[PBEsol] clean Si(001)-2×1, band of the wag of PH2 bonded to Si (one mode per cell) at the reacting site after the step PH3(g) → PH2* + H* (at the two atoms of one dimer (bare Si and bare Si)), 2.4 nm² cell (remark: not checked against measurements; the product may have lower forms; rough, from few k-points): infrared intensity (per cell, summed over both in-plane directions) = 67 km/mol
[r²SCAN+rVV10] a-SiO2 (4.1 OH/nm²), band of the torsion of OH bonded to Si (one mode per cell) at the reacting site before the step O-H* + O-SiMe2(NMe2)* → (O)2SiMe2* + HNMe2 (earlier: SiMe2(NMe2)2 binds at O-H and loses NMe2 as HNMe2), 1.5 nm² cell (remark: not checked against measurements; one small patch, and a learned potential made the glass): infrared intensity (per cell, field normal to the surface) = 2.4 km/mol